{"compound": "dissociation of adsorbed H2 into 2 adsorbed H on Ru(10-15) precovered with 1.8 2,4-dimethylpentadienyl per nm²", "system": "1.69 nm² cell, dmpd: 2,4-dimethylpentadienyl", "method": "RPBE//rev-vdW-DF2", "remark": "the clean surface's cell may differ in width", "ETS(covered) − ETS(clean), both relative to the gas phase [eV]": -0.03}
{"compound": "reaction Zn(C2H5)2* → Zn(C2H5)* + C2H5* on Ir(111) precovered with 1.9 hfac per nm²", "system": "1.61 nm² cell, hfac: hexafluoroacetylacetonate", "method": "RPBE//rev-vdW-DF2", "remark": "the clean surface's cell may differ in width; further bonds break past the saddle", "ETS(covered) − ETS(clean), both relative to the gas phase [eV]": 0.94}
{"compound": "cleavage of SiH2I2* into SiHI2* and H* on the (100) face of Co/Si-terminated CoSi predosed with 0.6 iPr-dad per square nanometre", "system": "1.56 nm² cell, iPr-dad: 1,4-diisopropyl-1,4-diazabutadiene", "method": "r2SCAN+rVV10//rev-vdW-DF2", "remark": "the same calculation in rev-vdW-DF2 missed its lab check on clean surfaces' barriers; the slab's lower magnetic state isn't used; the clean surface's value is doubtful; the clean surface's cell may differ in width", "ETS(covered) − ETS(clean), both relative to the gas phase [eV]": -0.58}
{"compound": "splitting of adsorbed Rh(acac)(CO)2 into Rh(CH3C(O)CHC(CH2)O)(CO)2* and H* on Rh(211) with a preadsorbed Al density of 5.6 per nm²", "system": "1.78 nm² cell, acac: acetylacetonate", "method": "r2SCAN+rVV10//rev-vdW-DF2", "remark": "the same calculation in rev-vdW-DF2 missed its lab check on clean surfaces' barriers; the slab's lower magnetic state isn't used; the clean surface's value is doubtful; it binds differently on the clean surface", "ETS(covered) − ETS(clean), both relative to the gas phase [eV]": -0.59}